Simulation summary

formula, symmetry, theory, net magnetic moment [μB per atom]
FeMgRbF6, Imma, r²SCAN, 0.00